DFT results

compound, case, method, remark, result
"reaction of NH₂OH, via its O atom, with the MoO₃ cluster model MoO₂(OH)-OMoO₂OH that breaks the Mo–O bond in aqueous solution", "3 further explicit waters, etchant at 1 mol/L, a path on which the metal first binds the new group", r2SCAN-D4/SMD//B3LYP-D4, "this method missed its lab check; includes the metal's uptake of water; the metal may hold too few waters; forms with a further bridge, which can be much lower, were left out", "Gibbs energy of the reactant complex relative to the separated reactants (25 °C) -51.9 kJ/mol; Gibbs energy of the first transition state relative to the separated reactants (Mo-O forms and H transfer, 25 °C) -27.0 kJ/mol; Gibbs energy of the intermediate relative to the separated reactants (with the bond whole and a new group other than water on the metal, 25 °C) -35.2 kJ/mol; Gibbs energy of the product complex relative to the separated reactants (25 °C) -10.0 kJ/mol"
Chevrel-phase TlMo₆S₈, r2SCAN structure, r2SCAN + Boltzmann transport with a constant mean free path, this method missed its lab check, apparent carrier density from the size of the mean Hall coefficient at 295 K 1.06 ×10²² cm⁻³; Hall mobility at 295 K per nm of mean free path 1.48 cm²/(V s)
water-solvated [Ag(HSO₄)(H₂O)₃] complex, "roughly tetrahedral, singlet, ligand bound by 1 sulfuryl O, protonated at sulfuryl O; ligand, in any protonation state: sulfate", ωB97M-V/SMD//B3LYP-D4 with no outer waters, -, HOMO energy -10.002 eV; LUMO energy (may be a diffuse state) 0.269 eV; continuum solvation energy -222.4 kJ/mol; dipole moment 21.61 D
"layered hexagonal Al₀.₇₅Sc₀.₂₅N alloyed with B (8.33% of the cation sublattice), flat layers imposed", "clamped to the wurtzite phase's (0001) plane at +1% biaxial strain, one quasi-random Al32Sc12B4N48 cell", r2SCAN+rVV10, -, effective coordination number of N 3.3; mean bond length of N 1.838 Å